DFT results

Crystal & Case & Method & Remark & Result \\
\hline
bare W(110) & reaction [C2H3O2]* + Mo(NtBu)2(NMe2)2 → NMe2* + [C2H3O2]Mo(NtBu)2(NMe2)* (Mo(NtBu)2(NMe2)2 = bis(tert-butylimido)bis(dimethylamido)molybdenum) at a full inhibitor layer of acetic acid (bound by AcOH → C2H3O2* + ½ H2; 7.4 per nm²), 1.48 nm² cell & r²SCAN+rVV10 & not checked against measurements; from a constrained structure, not a true saddle & transition-state energy (relative to the separated reactants) 6.60 eV; activation barrier (from the adsorbed state) 7.29 eV \\
amorphous SiO2 with 4.1 OH per nm² & reaction O-H* + MoO2Cl2 → O-MoO2Cl* + HCl at a full inhibitor layer of aniline (bound by aniline + OH* → C6H6N* + H2O; 3.4 per nm²), less one molecule per cell,, 1.45 nm² cell & r²SCAN+rVV10 & not checked against measurements; one patch of a glass that a learned potential made; the slab has a lower form & transition-state energy (relative to the separated reactants) 0.23 eV; activation barrier (from the adsorbed state) 0.98 eV; reaction energy (from the separated reactants to the adsorbed products) -0.14 eV; reaction energy (from the separated reactants to the separated products) 0.13 eV \\
amorphous Si3N4 with 4.3 NH2 and 4.3 NH per nm² & reaction [C2H3O2]* + MoO2Cl2 → Cl* + [C2H3O2]MoO2Cl at a full inhibitor layer of acetic acid (bound by AcOH + NH2* → C2H3O2* + NH3; 4.3 per nm²), 1.16 nm² cell & ωB97M-V//r²SCAN+rVV10 & not checked against measurements; from a constrained structure, not a true saddle; its edge-sharing tetrahedra may be unusually reactive; one patch of a glass that a learned potential made; the slab has a lower form & transition-state energy (relative to the separated reactants) 0.79 eV; activation barrier (from the adsorbed state) 1.87 eV \\
clean (0001) surface of ruthenium & reaction CoCp(CO)2 → Co(C5H5)(CO)* + CO* (CoCp(CO)2 = dicarbonyl(cyclopentadienyl)cobalt) at a full inhibitor layer of aniline (bound by aniline → C6H6N* + ½ H2; 1.9 per nm²), 1.57 nm² surface unit cell & r²SCAN+rVV10 & not checked against measurements & transition-state energy (relative to the separated reactants) -2.84 eV; activation barrier (from the adsorbed state) 0.49 eV; reaction energy (from the separated reactants to the adsorbed products) -3.75 eV \\
amorphous Al2O3 with 7.2 OH per nm² & reaction O-[C3H9Si]* + GaCl3 → O-GaCl2* + [C3H9Si]Cl at a full inhibitor layer of (dimethylamino)trimethylsilane (bound by SiMe3(NMe2) + H* → SiC3H9* + C2H7N; 2.7 per nm²), less one molecule per cell,, 1.11 nm² cell & optB88-vdW//r²SCAN+rVV10 & not checked against measurements; one patch of a glass that a learned potential made; the slab has a lower form & transition-state energy (relative to the separated reactants) -0.22 eV; activation barrier (from the adsorbed state) 1.95 eV; reaction energy (from the separated reactants to the adsorbed products) -0.50 eV; reaction energy (from the separated reactants to the separated products) -0.03 eV \\
non-crystalline HfO2 with 6.7 surface OH groups per square nanometer & reaction O-H* + HfCp(NMe2)3 → O-Hf(C5H5)(NMe2)2* + HNMe2 (HfCp(NMe2)3 = (cyclopentadienyl)tris(dimethylamido)hafnium) at a full inhibitor layer of bis(dimethylamino)dimethylsilane (bound by SiMe2(NMe2)2 + H* → SiC4H12N* + C2H7N; 1.7 per nm²), less one molecule per cell,, 1.19 nm² surface unit cell & rev-vdW-DF2//r²SCAN+rVV10 & not checked against measurements; from a constrained structure, not a true saddle; one patch of a glass that a learned potential made & transition-state energy (relative to the separated reactants) -0.65 eV; activation barrier (from the adsorbed state) 0.60 eV; shift of the transition-state energy by the inhibitor (inhibited less uninhibited surface, each at its best site) 0.75 eV \\
TiN(100) (clean surface) & reaction WCl5 → WCl4* + Cl* at a full inhibitor layer of butanethiol (bound by BuSH → C4H9S* + ½ H2; 5.6 per nm²), 1.78 nm² surface unit cell & rev-vdW-DF2//r²SCAN+rVV10 & not checked against measurements; from a constrained structure, not a true saddle; the inhibitors move aside, over an unknown barrier; the reference layer relaxed to a lower form; the top may be a constrained point on the way into the layer & transition-state energy (relative to the separated reactants) 2.20 eV; shift of the transition-state energy by the inhibitor (inhibited less uninhibited surface, each at its best site) 6.45 eV \\
non-crystalline TiO2 with 4.1 surface OH groups per square nanometer & reaction O-H* + Ru(EtCp)2 → O-Ru(EtCp)* + EtCpH (Ru(EtCp)2 = bis(ethylcyclopentadienyl)ruthenium) at a full inhibitor layer of acetylacetone (enol) (bound by Hacac + OH* → C5H7O2* + H2O; 2.0 per nm²), less one molecule per cell,, 1.46 nm² surface unit cell & rev-vdW-DF2//r²SCAN+rVV10 & not checked against measurements; one patch of a glass that a learned potential made & transition-state energy (relative to the separated reactants) 1.48 eV; activation barrier (from the adsorbed state) 2.34 eV; shift of the transition-state energy by the inhibitor (inhibited less uninhibited surface, each at its best site) 1.02 eV; reaction energy (from the separated reactants to the adsorbed products) 0.25 eV; reaction energy (from the separated reactants to the separated products) 1.27 eV \\
clean (110) surface of molybdenum & reaction HfCp2Cl2 → C10H9Cl2Hf* + H* (by C-H scission; HfCp2Cl2 = dichlorobis(cyclopentadienyl)hafnium), 1.12 nm² surface unit cell & rev-vdW-DF2//r²SCAN+rVV10 & r2SCAN+rVV10 missed its lab check on barriers; from a constrained structure, not a true saddle & transition-state energy (relative to the separated reactants) -2.29 eV \\
clean (111) surface of copper & reaction Ru(EtCp)2 → Ru(EtCp)* + EtCp* (Ru(EtCp)2 = bis(ethylcyclopentadienyl)ruthenium) at a full inhibitor layer of CF3COOH (bound by CF3COOH → C2O2F3* + ½ H2; 6.1 per nm²), less one molecule per cell,, 1.48 nm² surface unit cell & optB88-vdW//r²SCAN+rVV10 & not checked against measurements; a surface atom is drawn up, over an unknown barrier; from a constrained structure, not a true saddle; the inhibitors move aside, over an unknown barrier & transition-state energy (relative to the separated reactants) 2.70 eV; shift of the transition-state energy by the inhibitor (inhibited less uninhibited surface, each at its best site) 2.92 eV \\